Computed values

formula & symmetry & system & method & remark & Mo 3d ΔBE (initial state, defective minus perfect crystal, 3-atom average at 1.8 Å from the defect center) [eV] & S 2p ΔBE (initial state, defective minus perfect crystal, 6-atom average at 3.4 Å from the defect center) [eV] & S 2p ΔBE (initial state, defective minus perfect crystal, 6-atom average at 3.7 Å from the defect center) [eV] \\
\hline
molybdenite (MoS2) & P63/mmc, hexagonal & complex of Cl replacing S and O replacing S, 2H polytype, experimental lattice constants, charge state +1 & r2SCAN & such values missed their lab check, which had only other elements & 0.89 & 0.48 & 0.45 \\